Calculated properties

When MnSe [F-43m] (spins ferromagnetic) is calculated with AM05 (remark: doubtful: it includes the strain energy of another functional's geometry), the formation energy per atom is -0.06 eV/atom. Experiment gives MnSe (cubic, Fm-3m) a formation enthalpy of -0.8063 eV/atom (298 K).
When Cs2HfMgBr6 [P-3m1] is calculated with DFT-r2SCAN (remark: doubtful: it includes the strain energy of another functional's geometry), the formation energy per atom is -1.72 eV/atom.
When Al5P2As3 [Imm2] is calculated with r2SCAN+D3(BJ) (remark: doubtful: it includes the strain energy of another functional's geometry), the formation energy per atom is -0.65 eV/atom.
When HgAgO [F-43m] is calculated with DFT-r2SCAN, the formation energy per atom is 0.00 eV/atom.